Computed values

DFT (r2SCAN) predicts that a neutral vacant Sc site in BaSc4Si3 in P4/mmm, tetragonal (32-atom cell, chemical potentials of the pure elements) has a defect formation energy of 1.96 eV.